crystal; space group; system; method; remark; result
zinc blende InP; F-43m; C_P-V_P pair, charge +2, Cs symmetry, local vibrational mode: the highest of 3, mainly a stretch of In-C; r2SCAN meta-GGA; -; "harmonic wavenumber ν̃ 582 1/cm; harmonic mode frequency ω (64-site supercell, Brillouin zone sampled at one point) 586 1/cm; ω_harm (¹²C → ¹³C at the defect's C) 560 1/cm"
amorphous SiO2 with 4.1 OH per nm²; -; band of the antisymmetric Si-O stretch of O bonded to two Si (one mode per cell) at the reacting site after the step O-H* + SiMe3(OEt) → O-SiMe2(OEt)* + CH4, 1.5 nm² cell; rev-vdW-DF2; "such values missed their lab check in r2SCAN+rVV10; one small patch, and a learned potential made the glass; the product may have lower forms"; band position (harmonic approximation) 1090 1/cm